First-principles data

1. CsLiCdO2 [P-1, #2]: SevenNet-l3i5 (machine-learned potential) bulk modulus 39 GPa
2. CsSnS3, (110) film, about 7 Å thick, with Se for the outermost S: HISS ionization potential 6.11 eV
3. Ta2WMn [Pmma]: r2SCAN density of states within about 0.4 eV of the Fermi level 0.526 states/eV per atom, shear modulus (Hill average) 111.5 GPa, Young's modulus (Hill average) 291.4 GPa, Poisson's ratio (Hill average) 0.307, longitudinal speed of sound in a polycrystal 4.999 km/s, transverse speed of sound in a polycrystal 2.637 km/s
4. HfTa2WSi2 [Fmm2], neutral Si-on-Ta antisite, 36-atom cell, from the pure elements: TM (remark: doubtful: it includes the strain energy of another functional's geometry) formation energy 1.83 eV
5. Nb2Rh3Ni3 [Pmmm], neutral Rh-on-Ni antisite (next to 4 Nb, 2 Ni and 6 Rh), 32-atom cell: r2SCAN+rVV10 density of states within about 0.4 eV of the Fermi level 0.610 states/eV per atom
6. lithium orthotantalate [I-43m, #217]: AM05 hole mass (harmonic mean over directions) 2.705 m_e
7. Sn4SSe7 [Cm, #8], sheet, 1 layer thick: HSE03 calculated band gap 1.32 eV
8. Ta7Mo [Pmmm], W substituting for Ta (site 4 of 5), 1 in 28: BEEF-vdW (remark: doubtful: it includes the strain energy of another functional's geometry) substitution energy -0.06 eV
9. In2GaAlP4 [Pm, #6], neutral interstitial phosphorus, 32-atom supercell: r2SCAN largest shift of a host atom 1.328 Å
10. Ga8Te3Se5 [Pm, #6], chlorine at the tellurium position (site 1 of 3), 1 out of 6: r2SCAN-L calculated gap between filled and empty levels 0.000 eV
11. Cs2In2As2O [C2/m], (010) surface, 10.8 Å film: HSE06 surface energy 0.43 J/m²
12. Ca4Ir [Pm-3m, #221], neutral calcium vacancy (2-fold site), 40-atom supercell: r2SCAN density of states within about 0.4 eV of the Fermi level 0.599 states/eV per atom
13. Nb2Cu3Al (10-10) [P63/mmc, #194], slab thickness = 4.3 Å: PBEsol (remark: doubtful: a missing or small moment may come from starting with too little spin, or none) largest spin moment on one atom 0.000 μB
14. LaOAt [P4/nmm, #129]: rev-vdW-DF2 (remark: doubtful) hole mass (harmonic mean over directions) 0.540 m_e
15. Ba2SrNBi [P4/mmm], neutral Sr-on-Ba antisite, 30-atom cell, from the pure elements: PBEsol formation energy -0.14 eV
16. Lu2Sc2InN5 [C2, #5]: PBEsol formation energy -1.56 eV per atom